First-principles data

1. Pt (111) grown on PdTe (101̄0), fit 3: r2SCAN+rVV10 interfacial work of separation 2.09 J/m2, minimum atom–atom distance between film and substrate 2.48 Å, ΔΦ (Pt relative to PdTe) 0.901 eV
2. rutile-type ZnF₂ (110)/Zn (0001) interface: r2SCAN+rVV10 (remark: this method failed a lab check: a work of adhesion's change between two substrates) interfacial work of separation 0.430 J/m2, min(W_sep, 2γ_metal) 0.433 J/m2, angle of contact 104 degrees
3. Pt/GaAs (110) contact: r2SCAN interface energy E_int -0.862 J/m2
4. Cmcm Hf3AlN(010) on Fm-3m RbBr(100): r2SCAN+rVV10 (remark: this method failed a lab check: work of separation) interfacial work of separation 0.447 J/m2
5. ZnPS3 on SnS: r2SCAN+rVV10 binding energy per unit area 15.2 meV Å⁻², van der Waals gap 3.47 Å, interface dipole -0.0680 eV
6. HfO₂ (110) (polar orthorhombic hafnia type)/Ru (0001) interface: r2SCAN+rVV10 interlayer distance at the interface 2.08 Å
7. ZrO₂ (100) (polar orthorhombic hafnia type)/Ag (111) interface: r2SCAN+rVV10 (remark: this method failed a lab check: a work of adhesion's change between two substrates) interfacial work of separation 0.670 J/m2, min(W_sep, 2γ_metal) 0.672 J/m2, angle of contact 117 degrees; vs experimental value: Ag on ZrO2: work of adhesion 0.43 J/m² (liquid metal)
8. Mo₂N (001) grown on NbIr₃ (100): r2SCAN+rVV10 interfacial work of separation 4.60 J/m2, minimum atom–atom distance between film and substrate 2.20 Å, ΔΦ (Mo₂N relative to NbIr₃) -1.34 eV
9. β-YF3-type YF₃ (001)/Mo (110) interface: r2SCAN+rVV10 interlayer distance at the interface 2.07 Å
10. Cmcm HfGe2(001) on P63/mmc BaAgP(10-12): r2SCAN+rVV10 with HSE06 band edges (remark: this method failed a lab check: a barrier's change between two metals on one substrate) n-type Schottky barrier 0.402 eV, p-type Schottky barrier 0.333 eV
11. YCrO₃ (100) grown on rhombohedral LaAlO₃ (112̄0): r2SCAN+rVV10 interfacial work of separation 3.70 J/m2, minimum atom–atom distance between film and substrate 1.93 Å, interface dipole -0.0571 eV
12. ilmenite-type MgTiO₃ (0001)/Rh (111) interface: r2SCAN+rVV10 with HSE06 band edges n-type Schottky barrier 2.16 eV